DFT results

- polar orthorhombic (Pca21) HfO2 with Ca on 6.25% of the cation sites and compensating vacancies on 3.12% of the O sites, (111) thin film, in-plane biaxial strain 0%, one Hf30Ca2O62 quasirandom supercell, homogeneous ferroelectric switching with the path passing through the tetragonal polymorph: DFT-PBEsol (remark: the same calculation in r2SCAN+rVV10 missed its lab check; the tetragonal structure is distorted; real films switch at far lower fields) intrinsic coercive field for forward switching, from the steepest slope of the energy path 15.5 MV/cm, theoretical intrinsic coercivity from the steepest slope of the polarization-reversal path, backward 10.5 MV/cm
- freestanding (10-10)-oriented α-Ga2O3 (corundum structure, R-3c) film 3 cation layers thick, hkl relative to a 5.0 Å × 5.0 Å × 13.4 Å cell, unpassivated: r2SCAN+rVV10 (remark: not checked against measurements; the film left that phase as it relaxed, and what it became depends on the search) ⟨d_M–O⟩ for μ_2-O at the lower-E_vac surface 1.80 angstrom, average net charge from Bader partitioning for oxygen bonded to 2 cations at the surface with the lower vacuum energy level -1.21 e, ⟨d_M–O⟩ for μ_3-O at the lower-E_vac surface 1.91 angstrom, average net charge from Bader partitioning for oxygen bonded to 3 cations at the surface with the lower vacuum energy level -1.28 e, ⟨d_M–O⟩ for μ_4-O at the lower-E_vac surface 1.99 angstrom, average net charge from Bader partitioning for oxygen bonded to 4 cations at the surface with the lower vacuum energy level -1.32 e
- single Sn adatom at a close-packed step on the V(110) surface: transition-state theory on PBEsol (remark: the same calculation in r2SCAN+rVV10 missed its lab check on barriers; only a scale, as the barrier is under 3 kT) adatom jump rate per path on the terrace at 100 °C 8.1e+10 s⁻¹, adatom jump rate per path on the terrace at 250 °C 1.7e+11 s⁻¹, adatom jump rate per path on the terrace at 400 °C 2.5e+11 s⁻¹
- the reaction Si3H8* → SiH3SiH2* + SiH3* on Si-terminated NiSi2(111) precovered with 5.2 CH2CHCH2 per nm², 1.15 nm² cell: r2SCAN+rVV10//rev-vdW-DF2 (remark: the same calculation in rev-vdW-DF2 missed its lab check on clean surfaces' barriers; the layer has a lower arrangement that the search missed; the surface itself rearranges; the search may have missed a lower arrangement of the layer; no saddle, and the path may rise further) E_max of the proposed path vs. gas-phase reactant 2.40 eV
- TS for O penetration into the Ni/Si-terminated NiSi(010) surface, b<a<c, 1.7 O/nm², between the preferred site no deeper than 2.15 Å and the preferred site at 2.15–4.3 Å depth: rev-vdW-DF2 (remark: rough, as the saddle is mainly a motion of other atoms; the saddle leads to a state with a displaced host atom) lower transverse-mode frequency of oxygen in the rigid-lattice approximation 400 cm^-1, O vibrational frequency (higher of two transverse modes, frozen lattice) 547 cm^-1
- formation of 2 O* from surface-bound O2 on the (0001) facet of Ru with CO already adsorbed at an areal density of 5.9 nm⁻², in-plane cell area 1.02 nm²: optB88-vdW//rev-vdW-DF2 (remark: not checked against measurements; an adsorbed state may be short-lived) reaction energy at infinite separation of the adsorbed species -3.55 eV
- silicon-rich hydrogenated amorphous silicon nitride (SiN:H) with 13% H (modelled as Si52N56H16), reaction Si-H + HCl → Si-Cl + H2 of one molecule with one Si-H bond, at one 1.48 Å bond picked as typical, with the attacked Si bonded to 1 H, 2 N and 1 Si, and the leaving H to 1 Si: rev-vdW-DF2 on r2SCAN+rVV10 geometries (remark: not checked against measurements; the glass is a bond-switching model) energy of the pre-reaction complex relative to the gas-phase molecule and the bare glass 0.49 eV
- w-ZnO with 4.17% Al and 2.08% compensating vacancies on the cation sublattice, 0 GPa, Zn45Al2O48 quasirandom supercell, single configuration: DFT-r2SCAN (remark: the same calculation in HSE06 missed its lab check) calculated bandgap (counting any defect levels) 1.05 eV
- Br-doped wurtzite CdS (P6₃mc) with 6.25% of the S sites replaced by Br (1.2×10²¹ cm⁻³), ordered neutral dopants, r2SCAN+rVV10 lattice parameters of the pristine host, spin-orbit coupling neglected: TASK on r2SCAN geometries (remark: not checked against measurements) E_F − E_C (undoped host with the same number of electrons in jellium) 1.227 eV
- amorphous ternary oxide containing gallium and zinc in a mole ratio of 5 to 1, Ga atom (with a share of the trapped electrons; neighbours O at 1.84, 1.86 and 1.89 Å; nearest metal Ga at 2.83 Å; 1.71 Å from the defect) at an O vacancy (charge 0; the missing O was bonded to 2 Ga and 1 Zn; nearest metals Zn at 1.6 Å, Ga at 1.7 Å, Ga at 1.7 Å, Ga at 3.2 Å and Ga at 3.7 Å): LAK on r2SCAN geometries (remark: such values missed their lab check; a learned potential made the glass) ⁷¹Ga NMR quadrupolar coupling parameter C_Q 19.9 MHz, quadrupole asymmetry parameter η 0.59
- GaEt3 adsorbed on α-cristobalite SiO2(101) with 4.9 F per nm², coverage 0.61 × 10¹⁴ cm⁻², molecular state: r2SCAN+rVV10 deformation energy of the surface 0.01 eV, adsorbate deformation energy 0.03 eV, interaction energy between the distorted adsorbate and distorted surface -0.65 eV, nonlocal dispersion contribution to the adsorption energy -0.38 eV
- lone cesium atom on a free-standing one-layer h-BN membrane with a 21.8° pentagon/heptagon tilt grain boundary of the N-N bonded type, adsorbed state reached from the upper face, periodic substrate layer of 96 atoms: HSE06+rVV10 on r2SCAN+rVV10 geometries (remark: the cell has a second, opposite boundary) HOMO energy referenced to vacuum at the atom-bearing face -2.34 eV, lowest unoccupied molecular orbital (LUMO) energy with respect to the vacuum on the atom's side of the sheet -1.99 eV
- 4H-silicon carbide (P63mc), magnesium dopant on a silicon site complexed with a magnesium dopant on a silicon site, 4H polytype, charge 0, spin 2, on the hexagonal site of Si and the quasi-cubic site of Si, about C1 symmetry, nucleus: C with 2 Si at 1.81 to 1.82 Å and 2 Mg at 2.06 to 2.09 Å, with the most spin: DD-PBE0 on HSE06 geometries (remark: a state with opposed spins is lower; the ground state is unsure) isotropic ¹³C hyperfine coupling constant 10.4 MHz, ¹³C anisotropic hyperfine parameter b (A∥ = a + 2b) 11.5 MHz, spin density integrated over the atom's Voronoi cell 0.647 electrons
- unfunctionalized TiN(100), ordered monolayer of the carboxylic acid C13H23F3O2 (R-COOH → RCOO* + ½ H2, R = 12,12,12-trifluorododecyl), areal density 3.74 nm⁻², 1-molecule supercell: rev-vdW-DF2 (remark: this kind of calculation missed its lab check) film thickness from the topmost atom of the uncoated substrate to the topmost atom of the monolayer, ignoring hydrogen 14.1 angstrom
- monoclinic zirconia (P21/c), carbon dopant on an oxygen site complexed with an yttrium dopant on a zirconium site, charge +2, at a 3-fold site of O, C1 symmetry, local vibrational mode: the highest of 2, mainly a stretch of O-C: DFT-r2SCAN (remark: its lab check passed, but had no case like this) harmonic frequency 1074 cm^-1, harmonic wavenumber ν̃ with the defect's carbon-12 atom replaced by carbon-13 1048 cm^-1, ¹⁸O-labelled mode wavenumber in the harmonic approximation (label replacing one ¹⁶O at 1.37 Å from the C of the defect) 1053 cm^-1
- GeH(GeH3)(SiH3)-GeH3 as a SiGe cluster model, Ge-Ge bond oxidized by CH3CO3H(aq), 3 additional explicit water molecules, 1 M etchant, single-step oxidation: ωB97M-V/SMD//B3LYP-D4 (remark: this method missed its lab check; B3LYP-D4 and ωB97M-V disagree, so the saddle may be misplaced; probably too high, as this functional overestimates saddles with a long O-O bond; ωB97M-V's barriers for Ge and SiGe are far above those from measured etch rates) in vacuo electronic energy contribution to the free energy of activation at 25 °C 142.1 kJ mol⁻¹, ΔΔG‡_solv (continuum model, 25 °C) -34.8 kJ mol⁻¹, zero-point correction to the Gibbs free energy barrier at 25 °C -3.0 kJ mol⁻¹, finite-temperature enthalpy correction to the Gibbs free energy barrier (without ZPVE) at 25 °C 6.0 kJ mol⁻¹, entropic contribution (−TΔS‡) to the Gibbs free energy of activation at 25 °C 40.6 kJ mol⁻¹
- amorphous Si2N2O with 1.7 NH2, 3.4 OH and 3.4 NH per nm², etch step (*NH)2(*O)Si(OH) + HF(g) + H2O(g) → (*NH)2SiF(OH) + *OH + H2O(g) (HF breaking the Si-O back bond, with H2O as the proton's relay), at the Si that starts bonded to O at 1.62, O at 1.66, N at 1.70 and N at 1.73 Å, whose 1.66 Å bond breaks, 1.18 nm² cell: RPBE//r2SCAN+rVV10 (remark: not checked against measurements; one patch of a glass that a learned potential made; one site of one small amorphous model; the surface is metastable, as it has a lower form) combined adsorption energy E_ads of both molecules in the pre-reaction complex (negative if favourable) -0.82 eV
- zirconium carbide (ZrC) (Fm-3m), interstitial silicon (Si_{i}) diffusion: PBEsol on r2SCAN geometries (remark: not checked against measurements) migration barrier in all three dimensions 2.17 eV, solution energy at the highest saddle point, relative to bulk Si 6.98 eV
- Nb at the Σ5 (310)[001] symmetric tilt grain boundary in fcc Rh, substituting for Rh 2.9 Å from the boundary plane, one solute atom per 0.91 nm²: DFT-r2SCAN (remark: this method missed its lab check) dopant or impurity segregation energy, bulk Rh substitutional site as zero (negative if trapped) 0.04 eV
- gaseous Co(MeCp)(chd)⁺, doublet, cation of: (1,3-cyclohexadiene)(methylcyclopentadienyl)cobalt: ωB97X-D3(BJ) shortest central atom–ligand distance d(Co–C) 2.033 angstrom, longest centre–ligand distance r_max(Co–C) 2.127 angstrom, MeCp-Co-chd angle 164 degrees
- O vacancy near the interface of HfO2/SiO2 on Si(001) (model 2), 0.5 Å into the Si from interface 1, the upper (001) face of Si against SiO2, total charge 0, reaction: Si-Si + H2O → Si-OH + H-Si: DFT-r2SCAN (remark: one path at one site in one model; not checked against measurements) energy of the initial state with respect to the neutral site plus free H2O -0.46 eV, saddle-point energy relative to the neutral site and H2O at infinite separation 0.95 eV, relative energy of the final state (zero: separated neutral site and H2O gas molecule) -0.73 eV
- gallium nitride (GaN), iron dopant on a gallium site complexed with lithium in an interstitial position, charge 0, Cs symmetry, local vibrational mode: the 6th highest of 6, in a phonon gap: DFT-r2SCAN proportion of the vibrational mode's kinetic energy localised on the lithium of the defect 0.74, squared amplitude of the normalised mass-weighted eigenvector on one N atom at a distance of 1.88 Å from the defect Li 0.04, mode KE fraction on one Ga (2.46 Å from defect Li) 0.03, mode KE fraction on one Ga (2.34 Å from defect Li) 0.02, tilt of the defect Li atom's oscillation direction away from the c-axis 21 °
- clean rutile SnO2(110) surface after O → 2 F exchange at 2.3 O sites per nm², surface area of 1.29 nm² per cell: r2SCAN+rVV10 (remark: sensitive to the slab's thickness) valence band maximum of the slab's upper half relative to vacuum -8.82 eV, lowest unoccupied state in the upper half of the slab, referenced to the vacuum level -6.56 eV
- polar orthorhombic (Pca21) ZrO2 with Y on 6.25% of the cation sites and V on 6.25% of the cation sites, stress-free, one quasi-random Zr28Y2V2O64 cell, single domain, axis 1 the long one and 3 along the polarization as counted from fluorite: r2SCAN+rVV10 clamped-ion elastic stiffness C33 431 GPa
- bilayer of H-MoSTe (S-Mo-Te from the bottom) in AbA CbC stacking, bottom-up stacking notation, uppercase anions: optB86b-vdW (remark: not checked against measurements; rough, as the gap is nearly or fully closed; sensitive to the choice of valence shells) energy difference ΔE with respect to the AbA BaB stacking order 24.42 meV per unit cell, interlayer separation measured between the facing planes of atoms 3.304 angstrom
- the reaction Ti(CH3CH(CH3)O)4* → Ti(CH3CH(CH3)O)3* + CH3CH(CH3)O* on Si-terminated C54-TiSi2(111) precovered with 13.2 H per nm², 1.82 nm² cell: harmonic transition-state theory on RPBE//rev-vdW-DF2 (remark: the layer has a lower arrangement that the search missed; the saddle has no imaginary mode on a rigid slab; the surface itself rearranges; the search may have missed a lower arrangement of the layer; may include a further rebuilding of the surface; any barrier to entering the layer is left out; may be too fast, as any rise to the separated fragments isn't counted) log10 of the reactive sticking probability at 300 °C, assuming no blocking by the layer -25.8
- gas-phase protolysis Ru(CH3)Cp(CO)2 + HI → Ru(CH3)I(CO)2 + CpH: ωB97X-D3(BJ) first reactant's reacting Ru–C bond length 2.25 angstrom, first-reactant Mayer bond order for the Ru–C bond that undergoes reaction 1.84, Hirshfeld stockholder charge of the first reactant's ruthenium atom 0.33 e, r(H-I) for the reacting bond of reactant 2 1.61 angstrom, MBO of the reacting H–I bond in reactant 2 0.99
- rock salt GaN with Mg on 37.5% of the cation sites and W on 12.5% of the cation sites, stress-free, one quasi-random Ga24Mg18W6N48 cell: DFT-PBEsol (remark: the same calculation in r2SCAN+rVV10 missed its lab check) energy relative to the wurtzite-type (B4) structure 151.8 meV per formula unit
- HF-mediated Si–N bond cleavage in the Si(OH)3-NH2 cluster model of SiN_x in water, 1 M etchant, 6 more waters treated explicitly, associative channel: LC-ωPBE-D3(BJ)/SMD//B3LYP-D4 (remark: this method missed its lab check; ωB97M-V's Si-N barriers are far below those from measured etch rates) Δ‡G at 25 °C (greatest increase from the reactants or any preceding local minimum) 33.5 kJ mol⁻¹, log₁₀(k_TST/s⁻¹) per bond (25 °C, [etchant] = 1 M) 6.9
- amorphous phase of In-Ga-Zn-O with 4:1:1 cation stoichiometry, In atom (bonded to 6 O; 3.23 Å from the defect) at an O vacancy holding one H (charge +1; as H on metal; the missing O was bonded to 3 In and 1 Zn; nearest metals In at 2.2 Å, In at 2.3 Å, Zn at 2.5 Å, In at 2.6 Å and Ga at 3.3 Å): DFT-r2SCAN (remark: not checked against measurements; a learned potential made the glass; without the cell's charged background, about 0.2 eV higher per unit of positive charge; with the core hole its sign may differ) In 1s binding energy shift in the initial-state approximation, relative to the In mean in the pristine film 0.17 eV, initial-state In 1s core-level binding energy shift relative to the same atom in the defect-free structure -0.05 eV
- MgZnO2 (Pmc21) with Ga on 12.5% of the Mg sites (2.6×10²¹ cm⁻³), ordered alloy, periodic array of neutral dopants, at the undoped r2SCAN lattice, no spin-orbit coupling: TASK on r2SCAN geometries (remark: the same calculation in HSE06 missed its lab check) Burstein–Moss shift ΔE_BM (undoped host, rigid bands, same electron concentration) 1.508 eV, electron optical mass (pristine host, rigid-band model, same carrier concentration) 0.599 m_e, bare plasma energy for the same number of electrons in the rigid bands of the undoped host 2.47 eV
- amorphous phase of In-Ga-Zn-O with 1:3:2 cation stoichiometry, Ga atom (bonded to 4 O; 3.10 Å from the defect) at interstitial H (charge -1; as H on metal; nearest metals Ga at 1.8 Å, In at 1.9 Å, Ga at 3.1 Å, Ga at 3.3 Å and Ga at 3.3 Å): LAK on r2SCAN geometries (remark: such values missed their lab check; a learned potential made the glass; usually not the lowest form at this charge; includes a lasting rearrangement of the glass) ⁷¹Ga NMR quadrupolar coupling parameter C_Q -23.2 MHz